Calculated properties

With r2SCAN, we obtain for GaBP2 (P3m1) (+2.4% biaxial strain in the (10-10) plane) a strain energy E_s of 15.56 meV atom⁻¹ and a mean in-plane normal stress in the tension-positive convention of 6.352 GPa.
With PBEsol, we obtain for rhombohedral Al4C3 (R-3m) (+2% biaxial strain in the (10-10) plane) a strain energy E_s of 9.779 meV atom⁻¹ and a mean in-plane normal stress in the tension-positive convention of 6.658 GPa.
With r2SCAN, we obtain for Ge2Si (I-4m2, No. 119) (+1.5% shear deformation between [001] and [110]) a strain energy E_s of 1.112 meV atom⁻¹ and a shear stress τ of 1.103 GPa.
Calculations on SnCaS2 (P4/mmm, No. 123) (+1.5% (001) biaxial strain) with LDA yield a strain energy E_s of 5.125 meV atom⁻¹ and a mean in-plane normal stress in the tension-positive convention of 2.330 GPa.
With PET-OMat-S (machine-learned potential), we obtain for GeSi3C4 (P-4m2) (-3% uniaxial strain along [001]) a strain energy E_s of 8.951 meV atom⁻¹ and an applied uniaxial stress (σ > 0 for tension) of -8.547 GPa.
Calculations on 2H-SiC (-1.5% (11-20) biaxial strain) with r2SCAN yield a strain energy E_s of 8.696 meV atom⁻¹ and a mean in-plane normal stress in the tension-positive convention of -9.070 GPa.
With HSE06, we obtain for MgAlIn2 (I-4m2) (-3% biaxial strain in the (001) plane) (remark: doubtful) a strain energy E_s of 13.70 meV atom⁻¹.
Calculations on Ge6SiC (R3m, No. 160) (-1% uniaxial deformation along [0001]) with MACE-MPA-0 (machine-learned potential) yield a strain energy E_s of 0.701 meV atom⁻¹ and an applied uniaxial stress (σ > 0 for tension) of -1.113 GPa.